| formula | space group | theory | bulk elastic modulus [GPa] |
|---|---|---|---|
| BaSiN2 | No. 122 | PBEsol | 140 |